Simulation summary

## α′-Ga$_{2}$S$_{3}$ (Cc, No. 9)
r²SCAN results
lattice thermal conductivity in its best direction at 300 K by the Boltzmann equation in r2SCAN: 10.74 W/(m K)

## BaPbTeO$_{6}$ (P312, No. 149)
r²SCAN results
lattice thermal conductivity in its best direction at 300 K by the Boltzmann equation in r2SCAN: 4.41 W/(m K)

## Zn$_{3}$BeS$_{4}$ (R3m, No. 160)
r²SCAN results
lattice thermal conductivity in its best direction at 300 K by the Boltzmann equation in r2SCAN: 19.32 W/(m K)
rise in the lattice thermal conductivity in r2SCAN at 300 K with one isotope of each element: 7.0 %

## NdSc(PO$_{4}$)$_{2}$ (I$\bar{4}$m2, No. 119)
r²SCAN results
lattice thermal conductivity in its best direction at 300 K by the Boltzmann equation in r2SCAN: 4.13 W/(m K)

## InGaAlSb$_{3}$ (Imm2, No. 44)
r2SCAN+rVV10 results
lattice thermal conductivity in its best direction at 300 K by the Boltzmann equation in r2SCAN: 17.10 W/(m K)

## BeSnP2 (I-42d)
r²SCAN results
lattice thermal conductivity in its best direction at 300 K by the Boltzmann equation in r2SCAN: 36.95 W/(m K)

## PdSeS (P212121)
r2SCAN+rVV10 results
lattice thermal conductivity in its best direction at 300 K by the Boltzmann equation in r2SCAN: 19.90 W/(m K)

## β-Si$_{3}$N$_{4}$ (P6$_{3}$/m, No. 176)
r²SCAN results
lattice thermal conductivity in its best direction at 300 K by the Boltzmann equation in r2SCAN: 314.34 W/(m K)

## RuSi$_{2}$ (Cmce, No. 64)
r²SCAN results
lattice thermal conductivity in its best direction at 300 K by the Boltzmann equation in r2SCAN: 21.38 W/(m K)
rise in the lattice thermal conductivity in r2SCAN at 300 K with one isotope of each element: 5.49 %

## ZnSnF$_{6}$ (R$\bar{3}$, No. 148)
r²SCAN results
lattice thermal conductivity in its best direction at 300 K by the Boltzmann equation in r2SCAN: 6.62 W/(m K)

## MoSe$_{2}$ (R3m, No. 160)
r2SCAN+rVV10 results
lattice thermal conductivity in its best direction at 300 K by the Boltzmann equation in r2SCAN: 49.71 W/(m K)

## Pr$_{2}$SeS$_{2}$ (P$\bar{3}$m1, No. 164)
r²SCAN results
lattice thermal conductivity in its best direction at 300 K by the Boltzmann equation in r2SCAN: 2.34 W/(m K)